Sr2ZnO3 (space group Imm2) by SevenNet-l3i5+D3(BJ) (machine-learned potential) (remark: doubtful) => arithmetic mean of the Voigt and Reuss shear moduli 48.34 GPa, Young's modulus (Voigt–Reuss–Hill average) 123.2 GPa, isotropic Poisson ratio (VRH) 0.274, speed of sound (longitudinal, polycrystalline) 5.375 km s⁻¹, vt (polycrystal) 3.000 km s⁻¹, Debye temperature from elastic constants 404.4 K